We ran MACE-MPA-0 (machine-learned potential) on Nb$_{V}$ (site 1 of 3) in V$_{5}$Mo (P$\bar{3}$m1, #164) (1/30 substitution) and found that its substitution energy E$_{sub}$ is 0.41 eV. We ran PET-OMAD-S (machine-learned potential) on HfTiSi4 (F222) and found that its atomic volume is 14.9 Å³ per atom. When a neutral H interstitial in Ba7BiSb2O2 (I4/mmm) (24-atom cell, from the pure elements) is calculated with PET-OMat-S (machine-learned potential), the E$_{f}$ is -0.52 eV. When Cr$_{6}$N$_{2}$AsP (I$\bar{4}$2m, #121) is calculated with HSE06, the calculated E$_{gap}$ is 0.00 eV.